## Janus PtSSe in P3m1, sheet, 2 layers
PBE+D3(BJ) results
mean NN distance: 2.445 Å
geometric thickness (center to center of the outermost atoms): 7.411 Å
mean layer spacing: 4.864 Å

## ordered Sn$_{0.5}$Ge$_{0.5}$O$_2$(010) in #14, 7.0 Å film
GGA-PBE results
mean NN distance: 1.905 Å
distance between the top and bottom atomic planes of the slab: 6.740 Å
shortest nearest-neighbor distance: 1.822 Å

## NaCl-type indium monotelluride(110), 20.0 Å film
GGA-PBE results
mean NN distance: 3.064 Å
distance between the top and bottom atomic planes of the slab: 17.89 Å
shortest nearest-neighbor distance: 3.012 Å

## monoclinic arsenic triselenide, nanosheet, 2 layers
r²SCAN+D3(BJ) results
mean NN distance: 2.400 Å
geometric thickness (center to center of the outermost atoms): 8.073 Å
mean layer spacing: 5.034 Å

## FeCoNi(001) in #10, 6.1 Å film
GGA-PBE results
mean NN distance: 2.473 Å
distance between the top and bottom atomic planes of the slab: 4.031 Å
shortest nearest-neighbor distance: 2.467 Å

## tetrataenite (NiFe), (110) surface, 5.2 Å film
GGA-PBEsol results
mean NN distance: 2.440 Å
distance between the top and bottom atomic planes of the slab: 3.457 Å
shortest nearest-neighbor distance: 2.428 Å

## WGeSi(100) in #65, 4.7 Å film
GGA-PBE results
mean NN distance: 2.610 Å
distance between the top and bottom atomic planes of the slab: 3.449 Å
shortest nearest-neighbor distance: 2.528 Å

## BaCd$_2$Sb$_2$(10$\bar{1}$1) in #164, 11.2 Å film
GGA-PBE results
mean NN distance: 2.985 Å
distance between the top and bottom atomic planes of the slab: 8.240 Å
shortest nearest-neighbor distance: 2.799 Å

## Ag$_2$GaAlO$_4$(11$\bar{2}$0) in #164, 6.0 Å film
GGA-PBE results
mean NN distance: 1.907 Å
distance between the top and bottom atomic planes of the slab: 5.276 Å
shortest nearest-neighbor distance: 1.793 Å

## rocksalt lithium chloride(110) in #225, 3.6 Å film
GGA-PBEsol results
mean NN distance: 2.287 Å
distance between the top and bottom atomic planes of the slab: 1.931 Å
shortest nearest-neighbor distance: 2.287 Å

## ordered PbS$_{0.5}$Se$_{0.5}$(110) in #123, 6.0 Å film
GGA-PBEsol results
mean NN distance: 2.734 Å
distance between the top and bottom atomic planes of the slab: 2.857 Å
shortest nearest-neighbor distance: 2.662 Å

## Mn$_3$Ir(0001) in #194, 4.0 Å film
GGA-PBE results
remark: doubtful
mean NN distance: 2.347 Å
distance between the top and bottom atomic planes of the slab: 1.988 Å
shortest nearest-neighbor distance: 2.312 Å

## Sr$_3$Hg$_2$(100) in #127, 13.7 Å film
GGA-PBE results
mean NN distance: 3.378 Å
distance between the top and bottom atomic planes of the slab: 11.71 Å
shortest nearest-neighbor distance: 3.303 Å

## GaAsP2 in Cm, sheet, 2 layers
PBE+D3(BJ) results
mean NN distance: 2.344 Å
geometric thickness (center to center of the outermost atoms): 11.03 Å
mean layer spacing: 5.974 Å

## wurtzite boron nitride(11$\bar{2}$0), 7.6 Å film
GGA-PBEsol results
mean NN distance: 1.495 Å
distance between the top and bottom atomic planes of the slab: 6.269 Å
shortest nearest-neighbor distance: 1.414 Å

## AlB$_2$P$_3$(11$\bar{2}$0) in #156, 5.1 Å film
GGA-PBE results
mean NN distance: 2.005 Å
distance between the top and bottom atomic planes of the slab: 4.352 Å
shortest nearest-neighbor distance: 1.926 Å

## PdNiSi in P-62m, (10-10) surface, 21.1 Å film
GGA-PBEsol results
mean NN distance: 2.341 Å
distance between the top and bottom atomic planes of the slab: 19.72 Å
shortest nearest-neighbor distance: 2.266 Å

## hcp Zn in P63/mmc, (0001) surface, 9.9 Å film
GGA-PBE results
mean NN distance: 2.633 Å
distance between the top and bottom atomic planes of the slab: 7.496 Å
shortest nearest-neighbor distance: 2.633 Å

## Y2C electride in R-3m, (11-20) surface, 7.2 Å film
GGA-PBE results
mean NN distance: 2.291 Å
distance between the top and bottom atomic planes of the slab: 5.372 Å
shortest nearest-neighbor distance: 2.284 Å

## InGaSe2 in P63mc, sheet, 3 layers
PBE+D3(BJ) results
mean NN distance: 2.572 Å
geometric thickness (center to center of the outermost atoms): 21.55 Å
mean layer spacing: 8.209 Å

## Mn$_3$Ga(0001) in #194, 8.1 Å film
LDA results
mean NN distance: 2.350 Å
distance between the top and bottom atomic planes of the slab: 6.656 Å
shortest nearest-neighbor distance: 2.263 Å

## Ga$_2$AlNP$_2$(11$\bar{2}$0) in #156, 3.6 Å film
GGA-PBEsol results
mean NN distance: 2.069 Å
distance between the top and bottom atomic planes of the slab: 2.546 Å
shortest nearest-neighbor distance: 1.849 Å

## B20 cobalt monosilicide(001) in #198, 4.4 Å film
GGA-PBEsol results
mean NN distance: 2.266 Å
distance between the top and bottom atomic planes of the slab: 2.821 Å
shortest nearest-neighbor distance: 2.254 Å

## NiCu$_4$(100) in #12, 7.1 Å film
LDA results
mean NN distance: 2.416 Å
distance between the top and bottom atomic planes of the slab: 6.222 Å
shortest nearest-neighbor distance: 2.392 Å

## 3R-tungsten disulfide in #160, nanosheet, 5 layers
PBE+D3(BJ) results
mean NN distance: 2.408 Å
geometric thickness (center to center of the outermost atoms): 27.39 Å
mean layer spacing: 6.058 Å

## Li$_2$O (lithium oxide) in #225, (111) surface, 5.3 Å film
GGA-PBE results
mean NN distance: 1.994 Å
distance between the top and bottom atomic planes of the slab: 3.937 Å
shortest nearest-neighbor distance: 1.988 Å

## TiIn(110) in #123, 10.5 Å film
GGA-PBEsol results
mean NN distance: 2.901 Å
distance between the top and bottom atomic planes of the slab: 8.660 Å
shortest nearest-neighbor distance: 2.850 Å

## RuNiAl$_3$(110) in #107, 4.4 Å film
GGA-PBE results
mean NN distance: 2.479 Å
distance between the top and bottom atomic planes of the slab: 2.362 Å
shortest nearest-neighbor distance: 2.445 Å

## HfNbCN(110) in #123, 4.5 Å film
GGA-PBE results
mean NN distance: 2.157 Å
distance between the top and bottom atomic planes of the slab: 2.461 Å
shortest nearest-neighbor distance: 2.117 Å

## CuAl5 in Cmmm, (100) surface, 7.9 Å film
GGA-PBEsol results
mean NN distance: 2.670 Å
distance between the top and bottom atomic planes of the slab: 6.171 Å
shortest nearest-neighbor distance: 2.513 Å

## Ga$_3$As$_2$Sb(11$\bar{2}$0) in #156, 8.2 Å film
GGA-PBEsol results
mean NN distance: 2.484 Å
distance between the top and bottom atomic planes of the slab: 7.190 Å
shortest nearest-neighbor distance: 2.441 Å

## ordered Sc$_{0.6}$Al$_{0.4}$N(010) in #71, 4.4 Å film
GGA-PBEsol results
mean NN distance: 2.076 Å
distance between the top and bottom atomic planes of the slab: 2.350 Å
shortest nearest-neighbor distance: 2.011 Å